DFT results

Q: What does r2SCAN meta-GGA give for a (0001) slab of LiPt intermetallic (P6̄m2, No. 187)?
A: The work function is 2.6 eV.

Q: What does r2SCAN+rVV10 give for r-BS?
A: The ΔEf is -0.5 eV/atom.

Task: estimate the DFT code (PBEsol) result for Si: silicon with 3 B added and 4 Si removed, in charge state −1, structure 6679a1.
Answer: energy difference ΔE with respect to the starting configuration 0.17 eV

Task: estimate the r2SCAN+D4 result for a (001)-oriented BiZnO₂Cl surface (P2₁/m, No. 11).
Answer: ionization potential 6.8 eV

Task: estimate the VASP (PBEsol with hybrid band edges) result for the 4H polytype of SiC containing 10^20.2 Al dopant atoms/cm³ after growth at 2100 °C with anion share 0.8.
Answer: log10 p (cm^-3) 17.71 and supersaturation (μ − μ_sat) -0.00436 eV

In experiments on FeSi2 (P4/mmm), the formation enthalpy is -77.8 kJ/mol (tetragonal).
Task: estimate the r2SCAN meta-GGA result for FeSi2 (P4/mmm).
Answer: ΔEf -0.2 eV/atom

Task: estimate the r2SCAN meta-GGA result for a (211)-oriented B2 IrAl surface (Pm3̄m, No. 221).
Answer: work function 4.6 eV

Task: estimate the DFT code (PBEsol) result for SiO2: α-quartz with 1 B, 1 Na and 1 H added, and 1 O removed, in charge state +2, structure 65530c.
Answer: energy difference ΔE with respect to the starting configuration 0.35 eV

Q: What does r2SCAN meta-GGA give for K2Re3Se6 (C2/c)?
A: The density is 6.77 g/cm³, the energy relative to the most stable decomposition products is -132 meV/atom and the cohesive energy (E_coh) is 4.39 eV/atom.

Task: estimate the r2SCAN meta-GGA result for a (110) slab of LiHf₄IrBi₂ intermetallic (I4/mcm, No. 140).
Answer: work function 3.7 eV

Task: estimate the r2SCAN (on a learned potential's structures, which DFT didn't relax again where its forces were small, with any size correction from that potential's own relaxations) result for BaGeSi₃O₉ (P6̄c2, No. 188) (ion: Cu, by: interstitial, directions: 1).
Answer: activation energy for interstitial copper hopping 1.70 eV

Task: estimate the VASP (PBEsol with hybrid band edges) result for Ta-doped (10^20.61 cm⁻³) WSe₂ alloyed with 20% WS₂ and grown at 900 °C with an anion share of 0.8 (remark: an upper limit).
Answer: log₁₀ of the charge carried by compensating defects in e per cm³ 12

Q: What does HSE (33% exact exchange) defect energies in mass action give for Be-doped GaAs (10^20.65 cm⁻³) grown at 900 °C with an anion share of 0.7 (remark: in holes, at the solubility limit)?
A: The log₁₀(doping limit/cm⁻³) is 19.91.

Q: What does r2SCAN+rVV10 give for the (100) surface of ThTeO4 (P21/c)?
A: The ionization potential (semilocal DFT) is 5.82 eV and the χ (semilocal DFT) is 1.85 eV.

Q: What does r2SCAN meta-GGA give for Zn₃V₂O₈ (zinc vanadium oxide) (R3̄m, No. 166)?
A: The net magnetization is 0.0 μB per atom.

Task: estimate the r2SCAN meta-GGA result for NiPtSn₂ intermetallic (P6̄m2, No. 187).
Answer: average volume per atom 19 Å^3/atom

Experimentally, ZnAl2Te4 (I-4) has a density of 4.95 g/cm³ (defect chalcopyrite, structure assignment uncertain).
Q: What does DFT (PBEsol) give for defect chalcopyrite ZnAl₂Te₄?
A: The density is 5.00 g/cm³.

Q: What does r2SCAN meta-GGA give for Rb₂Zn₃O₄ (rubidium zinc oxide) (C2/c, No. 15)?
A: The ΔEf is -1.6 eV/atom.

Task: estimate the r2SCAN meta-GGA result for rock-salt ThN (Fm-3m).
Answer: Wulff-averaged surface energy 1.35 J m-2, Wulff area fraction of the main facet family 60 %, particle flatness (Wulff model) 1, elongation of the equilibrium crystal shape 1 and nanoparticle formation energy (size 5 nm) -1.533 eV/atom

Task: estimate the r2SCAN meta-GGA result for YBiO₂Cl₂ (P4mm, No. 99).
Answer: net magnetization 0.0 μB per atom

Task: estimate the DFT (PBEsol) result for GaInSb2.
Answer: excess energy over the binary phases 15.6 meV/atom

Task: estimate the DFT code (PBEsol) result for GaAs: GaAs with 3 As removed, in charge state −1, structure 390423.
Answer: energy difference ΔE with respect to the starting configuration -0.68 eV

Task: estimate the r2SCAN+rVV10 result for half-Heusler MgPtSb (F-43m).
Answer: density 9.19 g/cm³, energy relative to the most stable decomposition products -92 meV/atom, cohesive energy (E_coh) 4.34 eV/atom and N(EF) 0.40 per eV per atom

Q: What does r2SCAN meta-GGA give for Er₂NiSn₆ intermetallic (Cmmm, No. 65)?
A: The ΔEf is -0.4 eV/atom.